Compound, Case, Theory, Remark, Grafting energy per additional molecule between grafting densities of 2.48 and 3.73 nm⁻² (negative = favourable) [eV]
bare monoclinic ZrO2(001), "ordered monolayer of the thiol C6H6S (R-SH → RS* + H*, R = phenyl, H* on a surface anion)", r2SCAN+rVV10 on rev-vdW-DF2 geometries, "not checked against measurements; the surface may rebuild to a lower form; a small difference, which magnifies errors", -1.4